Within PBEsol (partly with r2SCAN force constants) + T-matrix and Boltzmann transport, Au on In's site in bixbyite In2O3 (Ia-3) (S6-symmetric In site, charge +2, no free-carrier scattering, 1e20 defects/cm³) (remark: the same calculation in r2SCAN missed its lab check on dopants that give free carriers; the defect's scattering is probably a little low) is found to have a lattice thermal conductivity at 200 K of 18.8 W/(m K), a lattice thermal conductivity at 400 K of 8.59 W/(m K) and a lattice thermal conductivity at 600 K of 5.82 W/(m K).
Within rev-vdW-DF2//r2SCAN+rVV10, the reaction HF(g) → HF(surface, split or whole) on hydroxylated m-HfO2(001) (7.6 bridging OH/nm²) after adsorption of 5.7 HF/nm² (1.05 nm² cell) (remark: not checked against measurements; a rebuilt layer, which a real surface needn't reach) is found to have a mean reaction energy (from zero up to this coverage) of -1.37 eV and a mean reaction energy (from 3.8 per nm² up to this coverage) of -1.29 eV.
ScBe5 (P6/mmm, no. 191) (r2SCAN structure) was studied in r²SCAN, where its mean Fermi velocity equals 7.03 ×10⁵ m/s.
A Ni substitutional in diamond cubic Si (Fd-3m, no. 227) (charge +1, spin 1/2, about C3v symmetry, nucleus: Si with 1 Ni at 2.29 Å and 3 Si at 2.35 to 2.39 Å, 2.29 Å from the atom with the most spin, mean of 3 alike) was studied in HSE (remark: sensitive to the k-mesh), where its net spin on the atom (in its Voronoi cell) equals 0.029 electrons, its net s spin on the atom (in its PAW sphere) equals 0.001 electrons, its net p spin on the atom (in its PAW sphere) equals 0.005 electrons and its net d spin on the atom (in its PAW sphere) equals 0.003 electrons.
Within scalar-relativistic r2SCAN, a two-atom system of uncharged Mg and K in free space (lowest electronic state found, positive if the K end is positive) is found to have a dipole moment (0.9 Å apart) of 3.28 D, a dipole moment (1 Å apart) of 3.12 D, a dipole moment (1.1 Å apart) of 4.97 D, a dipole moment (1.2 Å apart) of 5.24 D, a dipole moment (1.3 Å apart) of 5.41 D and a dipole moment (1.4 Å apart) of 5.57 D.
Within TASK on r2SCAN geometries, InAs (F-43m) with Be on 3.12% of the In sites (5.6×10²⁰ cm⁻³) (periodic array of neutral dopants, at the undoped r2SCAN+rVV10 lattice, no spin-orbit coupling) (remark: the same calculation in HSE06 missed its lab check) is found to have a theoretical change in the band gap (undoped host with as many holes in jellium) of 0.012 eV, a rise of the absorption edge (undoped host with as many holes in jellium) of 0.376 eV, an optical effective mass (undoped host with as many holes in jellium) of 0.462 m_e and a unscreened plasma energy (undoped host with as many holes in jellium) of 1.29 eV.
Within r2SCAN+rVV10, a freestanding ZrO2 membrane with (-111) faces and 6 cation layers, derived from the monoclinic P21/c polymorph (2×1 cell, bare) (remark: this method missed its lab check) is found to have a change from the bulk in the spacing between cation layers 1 and 2 (counted from the surface, mean of both faces) of 0.5 %, a change from the bulk in the spacing between cation layers 2 and 3 (counted from the surface, mean of both faces) of 0.2 % and a change from the bulk in the spacing between cation layers 3 and 4 (counted from the surface, mean of both faces) of 0.2 %.
an anatase cell of 8 TiO2 units with 1 of its titanium atoms replaced by silicon ((001) film at 0% biaxial strain, space group P-42m) was studied in GGA-PBEsol (remark: not checked against measurements), where its strain energy relative to the stress-free cell equals 0.0 meV per formula unit and its mean in-plane stress (positive if tensile) equals 0.0 GPa.
An O atom (bonded to C) of gaseous formic acid (HCOOH) (isolated molecule) was studied in r2SCAN ΔSCF on r2SCAN+rVV10 geometries, where its core-level O 1s binding energy (from the vacuum level, calibrated to one measured line) equals 538.88 eV, its core-level O 1s binding-energy shift (relative to O bonded to 2 H in gaseous H2O) equals -1.02 eV, its initial-state part of the O 1s shift (relative to O bonded to 2 H in gaseous H2O) equals 0.11 eV and its final-state (screening) part of the O 1s shift (relative to O bonded to 2 H in gaseous H2O) equals -1.13 eV.
Within GGA-PBEsol, a 2-atom Cu cluster on bare hexagonal La2O3(0001) (lowest form found, unreacted with the surface) (remark: the same calculation in r2SCAN+rVV10 missed its lab check) is found to have a binding energy per atom against isolated adatoms (positive if bound) of 0.98 eV, an energy to detach one atom as an isolated adatom of 1.95 eV, an energy per atom relative to the bulk metal of 1.85 eV and a binding energy per atom against free atoms (positive if bound) of 2.22 eV.
the gas-phase reaction SiHMe(OEt)2 → SiMe(OEt) + EtOH was studied in transition-state theory on PBE0-D3(BJ) (remark: not checked against measurements), where its log10 of the high-pressure rate constant in s⁻¹ (200 °C) equals -21.6, its log10 of the high-pressure rate constant in s⁻¹ (300 °C) equals -15.5 and its log10 of the high-pressure rate constant in s⁻¹ (400 °C) equals -11.2.
Within collision-limit rate theory on PBE0-D3(BJ)//ωB97X-D3(BJ), the gas-phase ligand exchange Al(CH3)2Cl + AlH(CH3)2 → AlH(CH3)Cl + Al(CH3)3 (remark: not checked against measurements; no saddle was found, and the real rate may be far lower; the pair may be trapped as a complex) is found to have a log10 of an upper bound on the rate constant in cm³ molecule⁻¹ s⁻¹ (100 °C, high-pressure limit) of -10.5, a log10 of an upper bound on the rate constant in cm³ molecule⁻¹ s⁻¹ (200 °C, high-pressure limit) of -10.3, a log10 of an upper bound on the rate constant in cm³ molecule⁻¹ s⁻¹ (300 °C, high-pressure limit) of -10.2 and a log10 of an upper bound on the rate constant in cm³ molecule⁻¹ s⁻¹ (400 °C, high-pressure limit) of -10.1.
Within harmonic transition-state theory on rev-vdW-DF2, the surface step C2H5* + O* → CH3CH* + OH* on the (110) face of molybdenum (remark: this method missed its lab check on barriers) is found to have a log10 of the forward rate constant in s⁻¹ (200 °C, per site at unit coverages) of 0.0, a log10 of the forward rate constant in s⁻¹ (300 °C, per site at unit coverages) of 2.3, a log10 of the forward rate constant in s⁻¹ (400 °C, per site at unit coverages) of 3.9 and a log10 of the backward rate constant in s⁻¹ (300 °C, per site at unit coverages) of 8.7.
Al3Ta(2 1 3) surface (I4/mmm, no. 139) (outer planes as cut: Al/Al/Al/Ta at depths of 0.0/0.4/0.7/1.1 Å, axes: 3.8 × 3.8 × 8.6 Å) was studied in r2SCAN+rVV10//rev-vdW-DF2 (remark: not checked against measurements), where its surface energy (at mid-range chemical potentials) equals 2.16 J/m².
Si-site Co in 4H-SiC (P63mc, no. 186) (4H polytype, charge -1, spin 2, on the hexagonal site of Si, about Cs symmetry, nucleus: C with 4 Si at 1.88 to 1.89 Å, 4.75 Å from the atom with the most spin, mean of 3 alike) was studied in r2SCAN on HSE06 geometries (remark: the ground state is unsure), where its net spin on the atom (in its Voronoi cell) equals 0.021 electrons.
H interstitial near the amorphous Al2O3/amorphous SiO2 interface (0.3 Å into the amorphous SiO2 from interface 2, bonded to 1 O at charge +1, bonded to 1 Al at charge -1, Fermi level at the VBM of amorphous Al2O3, against H2 molecules) was studied in HISS (remark: one site in one model; not checked against measurements), where its formation energy (charge +1) equals -3.98 eV and its formation energy (charge -1) equals 5.36 eV.
A monovacancy in cubic diamond (C) (charge -1, spin 3/2, about Td symmetry, nucleus: C with 3 C at 1.50 Å, with the most spin, mean of 4 alike) was studied in HSE, where its isotropic ¹³C hyperfine coupling a equals 94.5 MHz, its axial ¹³C hyperfine coupling b (A∥ = a + 2b) equals 21.0 MHz, its net spin on the atom (in its Voronoi cell) equals 0.590 electrons, its net s spin on the atom (in its PAW sphere) equals 0.049 electrons and its net p spin on the atom (in its PAW sphere) equals 0.344 electrons.
Within LAK + Boltzmann transport with a constant mean free path, C14 Laves phase BaMg2 (r2SCAN structure) (remark: the same calculation in r2SCAN missed its lab check; so anisotropic that a polycrystal's value can lie far from the mean) is found to have an apparent carrier density from the size of the mean Hall coefficient at 295 K of 0.913 ×10²² cm⁻³ and a Hall mobility at 295 K per nm of mean free path of 2.90 cm²/(V s).
a two-atom system of uncharged Mg and Cu in free space (lowest electronic state found, the interaction energy over the bare nuclei's repulsion) was studied in scalar-relativistic r2SCAN (remark: not checked against measurements), where its screening function (0.45 Å apart) equals 0.0841, its screening function (0.5 Å apart) equals 0.0687, its screening function (0.6 Å apart) equals 0.0473, its screening function (0.7 Å apart) equals 0.0336, its screening function (0.8 Å apart) equals 0.0233 and its screening function (0.9 Å apart) equals 0.0157.
Within scalar-relativistic CCSD(T), a two-atom system of uncharged C and Y in free space (lowest electronic state found, relative to the separate atoms) (remark: not checked against measurements) is found to have an interaction energy (1.5 Å apart) of 0.042 eV and an interaction energy (1.6 Å apart) of -1.436 eV.
Within ωB97M-V//ωB97X-D3(BJ), gaseous TiCl(OH)2⁻ (triplet, anion of: chlorodihydroxotitanium) (remark: the singlet is spin-contaminated, so the true gap may differ much; a ground state's spin is unsure) is found to have an electronic energy of the singlet relative to the triplet of 0.07 eV.
Within DFT-LDA, cobalt substituted on the Al sublattice at the symmetric (101)[010] tilt grain boundary in θ-CuAl2 (1.08 solute atoms per nm²) (remark: a lower structure of the clean boundary exists; the functionals differ on the solute's moment) is found to have a magnetic moment of the Co solute of 0.00 μB.
Within transition-state theory on optB88-vdW//r2SCAN+rVV10, the reaction N-H* + HfCl4 → N-HfCl3* + HCl at a full inhibitor layer of dichlorodimethylsilane (bound by SiMe2Cl2 + H* → SiC2H6Cl* + HCl; 2.6 per nm²) on amorphous Si3N4 with 4.3 NH2 and 4.3 NH per nm² (1.16 nm² cell, gas at 10 Pa) (remark: not checked against measurements; its edge-sharing tetrahedra may be unusually reactive; one patch of a glass that a learned potential made; the slab has a lower form; with estimated vibrations) is found to have a Arrhenius activation energy of the reaction from the adsorbed state (250 °C) of 1.48 eV, a log10 of the rate constant of the reaction from the adsorbed state in s⁻¹ (250 °C) of -1.2, a log10 of the reverse rate constant in s⁻¹ (250 °C) of 3.6, a log10 of the rate constant of desorption of the gaseous product in s⁻¹ (250 °C) of 12.7 and a log10 of the reaction probability per collision (250 °C) of -13.6.
An I atom (bonded to Ni and Al of the surface) of reacted SiI4 (split into Si (on Al and Ni) and 4 × I (on Al and Ni)) on pristine NiAl(110) (coverage 1.08 per nm²) was studied in r2SCAN ΔSCF on r2SCAN+rVV10 geometries (remark: not checked against measurements; other products may be lower), where its core-level I 3d5/2 binding-energy shift (relative to I bonded to Si in gaseous SiI4, after adding the adsorbate-free surface's work function) equals -2.44 eV, its initial-state part of the I 3d5/2 shift (relative to I bonded to Si in gaseous SiI4, after adding the adsorbate-free surface's work function) equals 0.11 eV and its final-state (screening) part of the I 3d5/2 shift (relative to I bonded to Si in gaseous SiI4, after adding the adsorbate-free surface's work function) equals -2.55 eV.
Within DD-PBE0 on r2SCAN geometries, interstitially incorporated Sb in amorphous Al2O3 (charge +4, Fermi level at mid-gap, mean over cells' lowest sites) (remark: not checked against measurements; a learned potential made the glass; charge or spin leaves the guest in some cells; an electronic state is unsure) is found to have a solution energy (against a free Sb atom) of 2.23 eV.
Diffusion of interstitial Cl in TaN (P-62m, no. 189) (at rest Cl takes a site of N and pushes that atom out, in the fastest direction, nearly isotropic) was studied in r2SCAN + harmonic transition-state theory (remark: not checked against measurements; the small cell strains the interstitial, raising its energy; the small cell strains the saddle, raising its energy; one saddle of the network is mostly a move of host atoms, with an assumed prefactor; a lower path may have been missed; most of the impurity would be trapped at vacancies, so a measured diffusivity would be lower), where its log10 of the diffusivity in m²/s (100 °C) equals -63.0, its log10 of the diffusivity in m²/s (400 °C) equals -37.7, its log10 of the diffusivity in m²/s (800 °C) equals -25.9, its activation energy of diffusion (Arrhenius slope at 400 °C) equals 4.21 eV and its log10 of the diffusion prefactor D0 in m²/s (400 °C) equals -6.1.
Within transition-state theory on optB88-vdW//r2SCAN+rVV10, tetrakis(dimethylamido)hafnium adsorbed on a full inhibitor layer of 3-hexyne (bound by hexyne + H* → C6H11*; 2.8 per nm²), less one molecule per cell, on Cu2O(100) with 5.6 bridging OH/nm² (model of native copper oxide) (1.43 nm² cell, gas at 10 Pa) (remark: not checked against measurements; with estimated vibrations) is found to have a log10 of the equilibrium fractional coverage by the intact molecule, ignoring reactions (250 °C) of -5.8.
A Si atom (bonded to 4 O at 1.53 to 1.69 Å; 1.5 Å from the defect's centre; 3.7 Å into the amorphous SiO2 from the interface at the Si face (0001) of 4H-SiC) at an O dangling bond (backed by one Si) (charge -1; 3.4 Å into the amorphous SiO2 from the interface at the Si face (0001) of 4H-SiC) in a stack of SiO2 on the basal planes of 4H-SiC was studied in HSE06 ΔSCF (remark: atoms' shifts narrowly missed their lab check; one small model of the interface; the frozen core made Si's shifts 12% too large in test molecules), where its core-level Si 2p binding-energy shift (relative to the same atom without the defect) equals -2.43 eV.
Within PBE0-D3(BJ), the gas-phase reaction TiHI3 → TiI2 + HI (remark: not checked against measurements) is found to have a reaction enthalpy at 298 K of 185.8 kJ/mol and a reaction entropy at 298 K and 1 bar of 152 J/(mol K).
Bi adatom on a free-standing 1H-MoTe2 monolayer with a V_Te2 column vacancy (top and bottom Te of the same column missing) was studied in r2SCAN+rVV10 (remark: not checked against measurements; leaving the opening costs more), where its barrier to pass through the sheet from where it lands equals 0.68 eV.
the gas-phase ion-pair formation e⁻ + TiMeCl2 → TiMeCl⁺ + Cl⁻ + e⁻ was studied in B2GP-PLYP-D3(BJ)//ωB97X-D3(BJ) (remark: not checked against measurements), where its thermochemical threshold energy at 0 K equals 8.66 eV.
Within ωB97M-V//ωB97X-D3(BJ), gaseous YMe2 (name: dimethylyttrium) is found to have a change in the cation's energy on relaxing from the neutral's geometry of -0.10 eV and a change in the anion's energy on relaxing from the neutral's geometry of -0.02 eV.